Calculated properties

crystal & symmetry & method & remark & calculated E$_g$ [eV] \\
\hline
Cs2Fe2P3O8F7 & Aea2 & r²SCAN+U & - & 3.02 \\
KCuScCl$_6$ & C2 & r²SCAN+rVV10 & - & 1.12 \\
V2Fe2Co & Cmcm & DFT-r2SCAN & - & 0.00 \\
LaRhH$_4$ & Immm & DFT-HSE06 & - & 1.08 \\
Rh$_2$S$_2$BrCl & Cm & DFT-HSE06 & - & 1.91 \\
K$_5$BiO$_5$ & C2/c & DFT-HSE06 & - & 3.04 \\
RbP$_{15}$ & P$\bar{1}$ & DFT-HSE06 & - & 2.01 \\
Ni3Fe2Ti(PO4)6 & R3 & DFT-HSE06 & - & 0.00 \\
Ba$_2$SrWO$_6$ & Fm$\bar{3}$m & DFT-r2SCAN & - & 3.26 \\
Er$_2$(SO$_4$)$_3$ & Pbcn & DFT-HSE06 & 4f levels left out & 7.82 \\
C$_{12}$H$_8$Br$_2$N$_4$Ni & P$\bar{1}$ & DFT-HSE06 & - & 2.88 \\
C$_{10}$H$_{11}$BrO$_2$ & P2$_1$ & r²SCAN+rVV10 & - & 3.24 \\
KMgH$_2$F & P4/mmm & DFT-HSE06 & - & 4.26 \\
C$_{18}$H$_{10}$BF$_2$N$_3$ & P$\bar{1}$ & DFT-HSE06 & - & 2.02 \\
LiSbTeO$_6$ & P$\bar{3}$1c & DFT-HSE06 & - & 4.33 \\
CaScBO$_4$ & P2$_1$/m & DFT-HSE06 & - & 5.38 \\